## Fe13Ga3 (space group Amm2)
r²SCAN results
density of states within about 0.4 eV of the Fermi energy: 0.513 states/eV per atom
spin polarisation near the Fermi level: -37.79 %
largest on-site spin moment: 2.798 μ_B

## Ti3Cu4Al (space group Pmm2), Pd substituting for Cu (site 3 of 3), 1 in 16
r²SCAN+rVV10 results
density of states within about 0.4 eV of the Fermi energy: 0.641 states/eV per atom

## MnFe6Co7 (space group P2/m), Ag_{Fe} defect (site 1 of 3), dopant: Ag, 16.7%
GGA-PBEsol results
density of states within about 0.4 eV of the Fermi energy: 1.006 states/eV per atom
spin polarisation near the Fermi level: -40.93 %
net μ_spin per cell: 27.55 μ_B
largest on-site spin moment: 2.626 μ_B

## BaCu2Al (space group C2/m)
TM results
remark: doubtful
density of states within about 0.4 eV of the Fermi energy: 0.614 states/eV per atom

## La2Ni4AlP3 (space group P-4m2), Al_{P}^{0} defect (4-fold site), 30-atom host supercell
r²SCAN results
density of states within about 0.4 eV of the Fermi energy: 0.564 states/eV per atom

## Ra2CaPtO6 (space group Fm-3m), O_{i}^{0} defect, 40-atom host supercell
HSE results
density of states within about 0.4 eV of the Fermi energy: 0.380 states/eV per atom

## PtZn8 (space group I4/mmm)
GGA-PBEsol results
density of states within about 0.4 eV of the Fermi energy: 0.269 states/eV per atom

## FeGa (space group R-3m), Si_{Fe} defect (site 1 of 3), sublattice concentration 1/13
r²SCAN results
density of states within about 0.4 eV of the Fermi energy: 0.488 states/eV per atom
spin polarisation near the Fermi level: -50.79 %
net μ_spin per cell: 25.99 μ_B
largest on-site spin moment: 2.423 μ_B